{"formula": "InGaZnO₄ in the amorphous phase", "case": "Zn atom (bonded to 4 O; 3.71 Å from the defect) at interstitial H (charge -1; as a hydroxyl; nearest metals Zn at 2.3 Å, Ga at 2.4 Å, Zn at 2.6 Å, Ga at 2.7 Å and Zn at 2.7 Å)", "xc": "HSE06 on r2SCAN geometries", "remark": "such values missed their lab check; a learned potential made the glass; the structure isn't a minimum in HSE06; it may ionize in a larger cell; metals trap two of the electrons, and in HSE06 such forms are almost never as stable as charge +1; includes a lasting rearrangement of the glass", "⁶⁷Zn NQCC (C_Q) [MHz]": 20.9}